| Compound | System | Method | Remark | Shortest bond length Hf-O [Å] | Longest bond length Hf-O [Å] | Bond length Hf-O (to the adsorbate) [Å] |
|---|---|---|---|---|---|---|
| bare monoclinic HfO2(001) | surface Hf atom (bonded to 6 O, and to O of the adsorbate; 1.1 Å below the adsorbate-free surface's top heavy atom) beside intact adsorbed acetylacetone (enol), coverage 0.95 per nm² | r²SCAN+rVV10 | the surface is metastable, as it has a lower form; at best metastable, as a reacted form is lower; a bond of the surface opens | 1.99 | 2.33 | 2.31 |